First-principles data

With DFT-PBEsol, we obtain for Ti6As2O [C2/m] a volume of 14.2 Å³/atom.

With r2SCAN+D3(BJ), we obtain for a neutral Nb vacancy (site 1 of 2) in TaNb2WSe8 [Pmm2] (48-atom cell, from the pure elements) a defect formation energy of 4.67 eV.

With DFT-HSE06, we obtain for Cd incorporated on the In sublattice (site 2 of 3) in Sr2RhPd3In4 [C222] (1 in 12) a density of states within about 0.4 eV of the Fermi level of 0.415 states/eV per atom.

With DFT-PBEsol, we obtain for a neutral Ni interstitial in trigonal BaSi2 [P-3m1] (54-atom cell, Si-rich) a defect formation energy of 0.68 eV.